Simulation summary

Within DD-r2SCAN, a defect pair of a substitutional As impurity and C in an interstitial position in silicon (Si) (ground-state structure at each charge state q) is found to have a (0/1-) level relative to the valence band maximum of 0.78 eV, a pressure coefficient of the (0/-1) transition level relative to the valence band maximum of -12 meV/GPa and a ∂(E_CBM − ε(0/-1))/∂P of -5 meV/GPa.
Within TASK on r2SCAN geometries, In2O3 in the Ia-3 structure with 3.12% substitution of In by Sn (9.5×10²⁰ cm⁻³) (uncharged dopants in a regular array, each next to 6 oxygen atoms, r2SCAN lattice as before doping, point symmetry -3 at the dopant, SOC ignored) (remark: not checked against measurements; another form is close in energy, and other methods may prefer it) is found to have a band velocity renormalization v/v_undoped at the Fermi surface (corrected for Brillouin-zone folding) of 1, a Fermi-surface spectral weight of the unfolded band of 98 %, a Sn character of the band at the Fermi surface of 3.3 % and a wavefunction weight of the undoped band on the replaced atom at kF of 1.7 %.
An F atom (bonded to W, and to In of the surface; one of 2 alike) of intact adsorbed WF6 on a-InGaZnO4 functionalized with OH at 6.9 groups/nm² (adsorbed at a surface density of 0.86 × 10¹⁴ per cm²) was studied in PBEsol ΔSCF on r2SCAN+rVV10 geometries (remark: its lab check passed, but had no case like this; one small patch, and a learned potential made the glass; the surface is metastable, as it has a lower form; a bond of the surface opens), where its binding energy Eb of the fluorine 1s level with respect to the vacuum level of the surface without adsorbates (calibrated to one measured line) equals 689.68 eV.
the reaction SiHN(CH3)2* → N(CH3)2* + SiH* on Si-terminated Mo5Si3(110) was studied in rev-vdW-DF2 (remark: this method missed its lab check), where its barrier height from the adsorbed reactant to the transition state equals 0.98 eV.
Within HSE06, BaPdAs in P-6m2 (r2SCAN structure) (remark: without dispersion, so weakly bound layers or chains may lie too far apart) is found to have a ballistic conductance per unit area across the (0001) plane of 0.0892 ×10¹⁵ S/m², a ballistic conductance per unit area across the (10-10) plane of 0.472 ×10¹⁵ S/m², a ballistic conductance per unit area across the (11-20) plane of 0.480 ×10¹⁵ S/m² and a ballistic conductance per unit area across the (10-11) plane of 0.378 ×10¹⁵ S/m².
Within PBE0-D3(BJ)//ωB97X-D3(BJ), H-atom loss on electron ionization of gaseous CF3CH2OCF2CHF2 (products: CHF2CF2OCHCF3⁺ + H + 2 e⁻) (parent molecule: 1,1,2,2-tetrafluoroethyl 2,2,2-trifluoroethyl ether) is found to have an Eth (thermochemical, 0 K) of 12.50 eV.
Within DD-RSH-CAM, a Ge atom occupying a Zr lattice site in rhombohedral PZT 50/50 (Pb2ZrTiO6) in R3m (remark: this charge state isn't settled) is found to have a shortest Ge–O separation, defect charge +4 of 1.81 Å, a Δr(Ge) from the lattice site, q = +4 of 0.22 Å, a shortest Ge–O separation, defect charge +2 of 1.72 Å, a Δr(Ge) from the lattice site, q = +2 of 0.62 Å, a shortest Ge–O separation, defect charge 0 of 1.82 Å and a Δr(Ge) from the lattice site, q = 0 of 0.21 Å.
Within LAK ΔSCF on r2SCAN geometries, an O atom (bonded to 2 Al at 1.72 to 1.74 Å with an angle of 123°; 4.3 Å into the amorphous Al2O3 from the electrode's outer plane) in a stack of amorphous Al2O3 film with TaN(001) top and bottom electrodes and 4.8 × 10¹⁴ cm⁻² of extra oxygen (remark: atoms' shifts narrowly missed their lab check; one small model of the interface; the stack has a lower, rebuilt form; the shift's zero is unsure by a few tenths of an eV) is found to have a core-level shift (CLS) of O 1s from its mean binding energy in amorphous Al2O3 between 3 and 5.5 Å from the metal of -1.26 eV.
The reaction [C5HF6O2]* + Ru(tmm)(CO)3 → [C5HF6O2]Ru(tmm)(CO)2* + CO (Ru(tmm)(CO)3 = tricarbonyl(trimethylenemethane)ruthenium) at a full inhibitor layer of hexafluoroacetylacetone (enol) (bound by Hhfac + NH2* → C5HO2F6* + NH3; 1.7 per nm²), less one molecule per cell, on NH2/NH-terminated amorphous Si3N4 (4.3 NH2/nm², 4.3 NH/nm²) (1.16 nm² supercell, gas pressure 10 Pa) was studied in transition-state theory on ωB97M-V//r2SCAN+rVV10 (remark: not checked against measurements; its edge-sharing tetrahedra may be unusually reactive; one patch of a glass that a learned potential made; the slab has a lower form; with estimated vibrations), where its log10 of the first-order rate constant for reaction of the adsorbed species, in s⁻¹, at 250 °C equals -4.6.
wurtzite AlN with zirconium substituted on 6.25% of cation sites and a compensating cation-vacancy concentration of 2.08% of cation sites ((0001) film, +3% biaxial strain, one Al44Zr3N48 SQS, single-domain) was studied in r2SCAN+rVV10 (remark: this method missed its lab check), where its effective piezoelectric coefficient d33,f of a clamped film along the film normal equals 11.78 pm/V.
polar orthorhombic (Pca21) HfO2 with Ti on 18.8% of the cation sites (stress-free, one quasi-random Hf26Ti6O64 cell) was studied in r2SCAN, where its mean strain-clamped static permittivity, electronic plus ionic equals 31.3, its εa at fixed strain (static, long axis) equals 23.7, its static dielectric constant along b at fixed strain equals 35.4 and its static relative permittivity εr along the polar c-axis at constant strain equals 34.7.
the reaction of the silicon oxynitride model cluster Si(OSiH3)(NH2)2-NHSiH3 with aqueous OH⁻ to break the Si–N bond (explicit solvation by 3 further H2O, 1 mol dm⁻³ etchant, by an associative mechanism) was studied in ωB97M-V/SMD//B3LYP-D4 (remark: this method missed its lab check), where its electronic energy of the post-reaction complex with respect to the separated reactants equals -99.1 kJ/mol.
Within r2SCAN, an O atom (bonded to 2 In and 1 Zn; 3.24 Å from the defect) at an O vacancy (charge 0; the missing O was bonded to 1 In, 1 Ga and 1 Zn; nearest metals Ga at 1.6 Å, Zn at 1.7 Å, In at 2.3 Å, In at 3.0 Å and Zn at 3.1 Å) in amorphous In-Ga-Zn oxide (In:Ga:Zn = 4:2:3) (remark: such values missed their lab check; a learned potential made the glass) is found to have a ¹⁷O quadrupole coupling constant (C_Q) of 5.62 MHz and a η (EFG) of 0.38.
(cyclopentadienyl)tris(dimethylamido)hafnium adsorbed on a full inhibitor layer of acetylacetone (enol) (bound by Hacac + OH* → C5H7O2* + H2O; 3.3 per nm²), less one molecule per cell, on amorphous HfO2 with 6.7 OH per 100 Å² of surface (A = 1.19 nm² per cell) was studied in transition-state theory on optB88-vdW//r2SCAN+rVV10 (remark: not checked against measurements; one patch of a glass that a learned potential made; with estimated vibrations), where its 150 °C rate constant for desorption as the intact molecule, as log10(k/s⁻¹) equals 8.8, its 250 °C rate constant for desorption as the intact molecule, as log10(k/s⁻¹) equals 10.8 and its 350 °C rate constant for desorption as the intact molecule, as log10(k/s⁻¹) equals 12.1.
Within r2SCAN+rVV10, a C atom (in C11H20O2; bonded to 4 C; one of 2 alike) of reacted 2,2,6,6-tetramethyl-3,5-heptanedione (enol) (turned into C12H23O2 (with CH3 from the slab, on Si)) on amorphous SiO2 with 4.1 Si-CH3 per nm² (coverage 0.34 per nm²) (remark: one small patch, and a learned potential made the glass; other products may be lower) is found to have a smallest bond length d(C–C) of 1.51 Å, a C-C bond length (max) of 1.54 Å and a height relative to the topmost heavy atom of the surface before adsorption of 0.0 Å.
Within r2SCAN+rVV10, the reaction O-H* + MoCl5 → O-MoCl4* + HCl at a full inhibitor layer of acetic acid (bound by AcOH + OH* → C2H3O2* + H2O; 5.4 per nm²), less one molecule per cell, on amorphous Al2O3 with 7.2 OH per nm² (1.11 nm² cell) (remark: a surface atom is drawn up, over an unknown barrier; one patch of a glass that a learned potential made; the reference layer relaxed to a lower form; the slab has a lower form) is found to have a H–Cl distance between the reacting atoms in the transition state of 1.48 Å, a Mo–O distance between the reacting atoms in the transition state of 1.84 Å, an O–H distance between the reacting atoms in the transition state of 1.30 Å and a Mo–Cl distance between the reacting atoms in the transition state of 2.79 Å.